Computed values

When a (111)-oriented fcc metallic silver surface (7.2 Å film) is calculated with PBE, the average distance from each atom to its closest neighbor is 2.921 Å, the height difference between the highest and lowest nuclei in the film is 4.759 Å and the minimum distance between any two atoms is 2.921 Å.
We ran PBEsol on a (110)-oriented TiRhCoAl surface (space group No. 99) (8.5 Å film) and found that its average distance from each atom to its closest neighbor is 2.463 Å, its height difference between the highest and lowest nuclei in the film is 6.590 Å and its minimum distance between any two atoms is 2.319 Å.
We ran PBEsol on a (11-20)-oriented La2AgCuSi2 surface (space group No. 187) (8.5 Å film) and found that its average distance from each atom to its closest neighbor is 2.595 Å, its height difference between the highest and lowest nuclei in the film is 6.503 Å and its minimum distance between any two atoms is 2.322 Å.
When the (010) surface of Y2Mn2AlSb (space group Amm2) (3.9 Å film) is calculated with PBEsol, the average distance from each atom to its closest neighbor is 2.691 Å, the height difference between the highest and lowest nuclei in the film is 3.236 Å and the minimum distance between any two atoms is 2.484 Å.
When the (11-20) surface of ZnSiN2 (space group R3m) (6.1 Å film) is calculated with LDA, the average distance from each atom to its closest neighbor is 1.738 Å, the height difference between the highest and lowest nuclei in the film is 5.191 Å and the minimum distance between any two atoms is 1.632 Å.
We ran PBEsol on a (100)-oriented alpha-cristobalite silicon(IV) oxide surface (10.0 Å film) and found that its average distance from each atom to its closest neighbor is 1.595 Å, its height difference between the highest and lowest nuclei in the film is 9.623 Å and its minimum distance between any two atoms is 1.531 Å.
When the (110) surface of MnTe (space group Fm-3m) (7.9 Å film) is calculated with PBEsol (remark: not the ground state), the average distance from each atom to its closest neighbor is 2.721 Å, the height difference between the highest and lowest nuclei in the film is 6.348 Å and the minimum distance between any two atoms is 2.702 Å.
We ran PBE+D3(BJ) on a sheet of NbSe2 (space group P63/mmc) (3 layers) and found that its average distance from each atom to its closest neighbor is 2.595 Å, its out-of-plane distance between the outermost atoms is 15.55 Å and its average layer spacing d_avg is 6.083 Å.
When a film, in (100) orientation, of Pt2GeSi (about 8 Å thick ({110} on the underlying tetragonal axes), with Pd for the outermost Ge) is calculated with PBE, the average distance from each atom to its closest neighbor is 2.434 Å, the out-of-plane distance between the outermost atoms is 5.488 Å and the shortest interatomic distance between a substituted site and the remainder of the film is 2.536 Å.
When a (001)-oriented rock-salt indium mononitride surface (9.4 Å film) is calculated with PBE, the average distance from each atom to its closest neighbor is 2.331 Å, the height difference between the highest and lowest nuclei in the film is 7.026 Å and the minimum distance between any two atoms is 2.330 Å.
When a (001)-oriented LiAg2 surface (space group No. 10) (6.7 Å film) is calculated with LDA, the average distance from each atom to its closest neighbor is 2.743 Å, the height difference between the highest and lowest nuclei in the film is 4.656 Å and the minimum distance between any two atoms is 2.743 Å.
We ran PBE on the (11-20) surface of Mg2CdZnS4 (space group P3m1) (4.0 Å film) and found that its average distance from each atom to its closest neighbor is 2.352 Å, its height difference between the highest and lowest nuclei in the film is 2.637 Å and its minimum distance between any two atoms is 2.271 Å.
We ran PBE+D3(BJ) on a 2D slab of InGaSe2 (space group No. 164) (2 layers) and found that its average distance from each atom to its closest neighbor is 2.572 Å, its out-of-plane distance between the outermost atoms is 13.38 Å and its average layer spacing d_avg is 8.137 Å.
When a (110)-oriented RuCoZnGe surface (space group No. 216) (6.2 Å film) is calculated with PBEsol, the average distance from each atom to its closest neighbor is 2.466 Å, the height difference between the highest and lowest nuclei in the film is 4.621 Å and the minimum distance between any two atoms is 2.398 Å.
We ran PBEsol on a (11-20)-oriented Ga2CS surface (space group No. 160) (8.8 Å film) and found that its average distance from each atom to its closest neighbor is 2.063 Å, its height difference between the highest and lowest nuclei in the film is 7.482 Å and its minimum distance between any two atoms is 1.914 Å.
We ran PBEsol on the (001) surface of MgPb (space group Pmma) (10.7 Å film) and found that its average distance from each atom to its closest neighbor is 3.149 Å, its height difference between the highest and lowest nuclei in the film is 7.927 Å and its minimum distance between any two atoms is 3.125 Å.
We ran PBE on the (0001) surface of Sr3CrN3 (space group P63/m) (5.3 Å film) (remark: doubtful) and found that its average distance from each atom to its closest neighbor is 2.089 Å, its height difference between the highest and lowest nuclei in the film is 2.591 Å and its minimum distance between any two atoms is 1.729 Å.
When the (111) surface of bcc Fe (space group Im-3m) (5.7 Å film) is calculated with PBE, the average distance from each atom to its closest neighbor is 2.406 Å, the height difference between the highest and lowest nuclei in the film is 4.807 Å and the minimum distance between any two atoms is 2.404 Å.
When a 2D slab of HfTiSiGeTe8 is calculated with PBE, the average distance from each atom to its closest neighbor is 2.715 Å, the out-of-plane distance between the outermost atoms is 7.267 Å, the lattice parameter along the a axis is 3.955 Å, the unit-cell parameter b is 10.91 Å, the average distance between Ge and its 4 nearest neighbours is 2.735 Å and the average distance between Si and its 4 nearest neighbours is 2.659 Å.
When a (001)-oriented monoclinic aluminum orthoniobate surface (12.4 Å film) is calculated with PBE, the average distance from each atom to its closest neighbor is 1.874 Å, the height difference between the highest and lowest nuclei in the film is 10.85 Å and the minimum distance between any two atoms is 1.795 Å.
When a (11-20)-oriented NbSiC2 surface (space group No. 186) (6.4 Å film) is calculated with PBEsol, the average distance from each atom to its closest neighbor is 1.878 Å, the height difference between the highest and lowest nuclei in the film is 4.642 Å and the minimum distance between any two atoms is 1.781 Å.
When a (110)-oriented YIrC2 surface (space group No. 38) (8.5 Å film) is calculated with PBE, the average distance from each atom to its closest neighbor is 1.820 Å, the height difference between the highest and lowest nuclei in the film is 7.423 Å and the minimum distance between any two atoms is 1.331 Å.
We ran PBEsol on a (11-20)-oriented CuAgBr2 surface (space group No. 160) (6.1 Å film) and found that its average distance from each atom to its closest neighbor is 2.440 Å, its height difference between the highest and lowest nuclei in the film is 4.885 Å and its minimum distance between any two atoms is 2.287 Å.
When a (0001)-oriented NaMo3Se3 surface (space group No. 176) (11.2 Å film) is calculated with PBEsol, the average distance from each atom to its closest neighbor is 2.635 Å, the height difference between the highest and lowest nuclei in the film is 9.017 Å and the minimum distance between any two atoms is 2.467 Å.
We ran PBEsol on a (11-20)-oriented carborundum surface (space group No. 160) (7.7 Å film) and found that its average distance from each atom to its closest neighbor is 1.750 Å, its height difference between the highest and lowest nuclei in the film is 6.405 Å and its minimum distance between any two atoms is 1.359 Å.
We ran PBEsol on the (010) surface of PdNiGeSi (space group P21/m) (5.2 Å film) and found that its average distance from each atom to its closest neighbor is 2.303 Å, its height difference between the highest and lowest nuclei in the film is 3.385 Å and its minimum distance between any two atoms is 2.227 Å.
We ran PBE+D3(BJ) on a 2D slab of HfSnSe4 (space group No. 10) (2 layers) and found that its average distance from each atom to its closest neighbor is 2.686 Å, its out-of-plane distance between the outermost atoms is 9.326 Å and its average layer spacing d_avg is 6.129 Å.
When a 2D slab of HfSTe (space group No. 156) (1 layer) is calculated with PBE+D3(BJ), the average distance from each atom to its closest neighbor is 2.655 Å, the out-of-plane distance between the outermost atoms is 3.224 Å and the lattice parameter along the a axis is 3.759 Å.
When a (110)-oriented Sn2F3I surface (space group No. 63) (8.1 Å film) is calculated with PBEsol, the average distance from each atom to its closest neighbor is 2.332 Å, the height difference between the highest and lowest nuclei in the film is 6.936 Å and the minimum distance between any two atoms is 2.129 Å.
When a (111)-oriented Mg3Bi surface (space group No. 221) (7.9 Å film) is calculated with PBEsol, the average distance from each atom to its closest neighbor is 3.177 Å, the height difference between the highest and lowest nuclei in the film is 5.336 Å and the minimum distance between any two atoms is 3.153 Å.
When a (001)-oriented RhCo2 surface (space group No. 71) (11.5 Å film) is calculated with PBEsol, the average distance from each atom to its closest neighbor is 2.469 Å, the height difference between the highest and lowest nuclei in the film is 9.975 Å and the minimum distance between any two atoms is 2.447 Å.
We ran LDA on a (001)-oriented FeTi2S4 surface (space group No. 12) (5.0 Å film) (remark: doubtful) and found that its average distance from each atom to its closest neighbor is 2.225 Å, its height difference between the highest and lowest nuclei in the film is 4.402 Å and its minimum distance between any two atoms is 2.195 Å.